Computed values

At the PBE level, a neutral Zn vacancy (site 1 of 2) in MgZnO2 (space group P3m1) (32-atom cell) shows an average outward movement of the atoms coordinating the defect site of 0.200 angstrom and a largest displacement of a host atom of 0.325 angstrom.
At the PBEsol level, a Va_{Zn}⁰ center in ZnMg₃O₄ (space group Pm-3m) (simulation box of 32 atoms) shows an average outward movement of the atoms coordinating the defect site of 0.143 angstrom and a largest displacement of a host atom of 0.143 angstrom.
According to r²SCAN, a Cd_{Zn}⁰ center (site 1 of 2) in Zn₂Cd₃MgO₆ (space group P3m1) (simulation box of 36 atoms) has an average outward movement of the atoms coordinating the defect site of 0.192 angstrom and a largest displacement of a host atom of 0.232 angstrom.
At the PBEsol level, a P_{As}⁰ center in Al₂In₂P₃As (space group Pm) (simulation box of 32 atoms) shows an average outward movement of the atoms coordinating the defect site of -0.061 angstrom and a largest displacement of a host atom of 0.066 angstrom.
According to PBEsol, a neutral Ge vacancy (next to 3 Si and 1 Sn) in SnSiGe2 (space group R3m) (28-atom cell) has an average outward movement of the atoms coordinating the defect site of -0.510 angstrom and a largest displacement of a host atom of 2.178 angstrom.
According to r²SCAN, a Va_{Si}⁰ center (site 3 of 4) in SnSi₄C₂Ge₃ (space group Cm) (simulation box of 30 atoms) (remark: doubtful: the result may have an error that comes from the set-up or the analysis) has an average outward movement of the atoms coordinating the defect site of 0.168 angstrom.
According to r²SCAN, a Va_{O}⁰ center in CdZnC₂O₆ (space group R-3) (simulation box of 40 atoms) has an average outward movement of the atoms coordinating the defect site of -0.111 angstrom and a largest displacement of a host atom of 0.533 angstrom.
At the r²SCAN level, a Va_{Se}⁰ center in Cd₃ZnSe₄ (space group P-43m) (simulation box of 32 atoms) shows an average outward movement of the atoms coordinating the defect site of -0.295 angstrom and a largest displacement of a host atom of 0.647 angstrom.
At the PBE level, a Va_{Pd}⁰ center in PdBaF₄ (space group I4/mcm) (simulation box of 24 atoms) shows an average outward movement of the atoms coordinating the defect site of -0.260 angstrom and a largest displacement of a host atom of 2.946 angstrom.
At the PBE level, a Va_{Ta}⁰ center in TaSiAs (space group P4/nmm) (simulation box of 24 atoms) shows an average outward movement of the atoms coordinating the defect site of -0.031 angstrom and a largest displacement of a host atom of 0.090 angstrom.
According to r²SCAN, a neutral Ga vacancy (site 1 of 2) in ScGaN2 (space group Imma) (32-atom cell) has an average outward movement of the atoms coordinating the defect site of 0.105 angstrom and a largest displacement of a host atom of 0.258 angstrom.
According to PBE, a Va_{Hf}⁰ center (site 1 of 2) in TiHf₃N₄ (space group I4/mmm) (simulation box of 32 atoms) has an average outward movement of the atoms coordinating the defect site of 0.059 angstrom and a largest displacement of a host atom of 0.124 angstrom.